## orthorhombic Hf$_2$ZrAl in Pmm2, no. 25, under biaxial strain of -1.6% in the (010) plane
r2SCAN meta-GGA results
density of states within about 0.2 eV of the Fermi energy: 0.800 states/eV per atom
mean magnitude of the group velocity on the Fermi surface: 2.758 10⁵ m/s

## tetragonal ScYN$_2$ in P4/mmm, no. 123
WC results
formation energy per atom: -2.1 eV/atom

## orthorhombic WPO$_5$ in Pnma, no. 62, under biaxial strain of +1% in the (001) plane
GGA-PBEsol results
distance from W to its farthest first-shell neighbor: 2.014 Å
strain component in the direction normal to (001): -1.180 %

## tetragonal CsBiZr$_2$O$_6$ in P4/mmm, no. 123
GGA-PBE results
theoretical density: 6.947 g/cm^3
average nearest-neighbour interatomic distance: 2.252 Å
cell length a: 4.215 Å
unit cell dimension c: 8.346 Å
average of the 12 shortest interatomic distances from the Cs site: 3.125 Å